| Crystal | Space group | Case | Functional | Shortest Rh–Rh distance [Å] | Smallest separation between any rhodium atom and its nearest aluminum neighbour [Å] | Shortest Al–Al distance [Å] |
|---|---|---|---|---|---|---|
| RhAl (rhodium aluminide) | #221 | vacancies created by randomly removing Rh atoms, Rh-site fraction 12%, overall site fraction 6.1/100 | DFT (PBEsol) | 2.85 | 2.49 | 2.69 |